First-principles data

With r2SCAN, we obtain for the interface between Bi and SiGe(001) an interface energy of 0.531 J/m².

Calculations on the interface between TaSi2 and Si(001) with r2SCAN yield an interface energy of 1.56 J/m².

Calculations on the interface between VSi2 and BeTe(001) with r2SCAN yield an interface energy of 1.75 J/m².

With r2SCAN, we obtain for the interface between Nb and GaP(110) an interface energy of -0.252 J/m².

With r2SCAN, we obtain for the interface between NiAl and InAs(110) an interface energy of 1.30 J/m².

With r2SCAN, we obtain for the interface between Gd5Si3 and Si(111) an interface energy of 0.133 J/m².

With r2SCAN, we obtain for the interface between Er and InP(001) an interface energy of -3.43 J/m².